SrTi4(AsO4)6 (space group R-3) | DFT-HSE06 | computed band gap Eg: 4.9 eV
cesium thallium vanadium selenide (CsTl2VSe4) (space group I-42m) | DFT-HSE06 | computed band gap Eg: 2.4 eV
intermetallic TaRh4Pt2 (space group P1) | DFT-r2SCAN | computed band gap Eg: 0.0 eV
Cs3KNa2As2 (space group P3m1) | r²SCAN+rVV10 | computed band gap Eg: 0.6 eV
Co2SiO4 (dicobalt silicate) (space group Imma) | DFT-HSE06 | computed band gap Eg: 3.8 eV
C15H10CdO6 (space group P2/c) | DFT-HSE06 | computed band gap Eg: 3.3 eV
Li3Mn2ScSe6 (space group C2/m) | DFT-HSE06 | computed band gap Eg: 0.0 eV
potassium cerium scandium sulfide (K3CeSc2S6) (space group C2/m) | DFT-HSE06 | computed band gap Eg: 2.7 eV
K2PbO2 (potassium plumbite) (space group P-1) | DFT-HSE06 | computed band gap Eg: 2.7 eV
intermetallic Sc5IrAu2 (space group Pbam) | DFT-r2SCAN | computed band gap Eg: 0.0 eV
CaMg2MoN4 (space group Pmn21) | DFT-HSE06 | computed band gap Eg: 4.1 eV
FrNaSO4 (space group P2_1/m) | DFT-HSE06 | computed band gap Eg: 6.4 eV
C13H13BrO3S (space group P-1) | DFT-HSE06 | computed band gap Eg: 4.4 eV
YVRu2 (space group P4/mmm) | DFT-r2SCAN | computed band gap Eg: 0.0 eV
CsBe2Br5 (space group C2) | DFT-HSE06 | computed band gap Eg: 6.1 eV
Sr2CuNpS5 (space group Cmc21) | DFT-r2SCAN | computed band gap Eg: 0.3 eV
TlOH (space group P21) | DFT-HSE06 | computed band gap Eg: 1.9 eV
LaCo4Cu (space group P-6m2) | DFT-HSE06 | computed band gap Eg: 0.0 eV
SrIn2N2 (space group P63/mmc) | DFT-HSE06 | computed band gap Eg: 1.1 eV
C8H8N6NiS2 (space group P2_1/c) | r²SCAN+rVV10 | computed band gap Eg: 2.2 eV
Tl(H2S)(SH) (space group P-1) | DFT-HSE06 | computed band gap Eg: 3.0 eV
Cd2SnGeAs4 (space group I-4) | DFT-HSE06 | computed band gap Eg: 0.4 eV
cesium manganese fluoride (Cs2MnF5) (space group P4/mmm) | DFT-HSE06 | computed band gap Eg: 4.2 eV
LaInOSe2 (space group P4/nmm) | DFT-HSE06 | computed band gap Eg: 1.7 eV
C12H16NiO2S8 (space group P-1) | DFT-HSE06 | computed band gap Eg: 1.0 eV
intermetallic CoNiSn2 (space group P2/m) | DFT-r2SCAN | computed band gap Eg: 0.0 eV
ordered CaTe0.8S0.2 (space group Immm) | DFT-HSE06 | computed band gap Eg: 2.2 eV
LiCa2NSe (space group P4/mmm) | DFT-r2SCAN | computed band gap Eg: 1.2 eV
C13H10N4 (space group Cc) | DFT-HSE06 | computed band gap Eg: 2.0 eV
intermetallic Ta5Mo (space group C2/m) | DFT-r2SCAN | computed band gap Eg: 0.0 eV
cesium strontium vanadium fluoride (Cs2SrV3F12) (space group C2/m) | r²SCAN+U | computed band gap Eg: 0.3 eV
intermetallic Zr2FePdBi2 (space group I-42d) | DFT-HSE06 | computed band gap Eg: 1.0 eV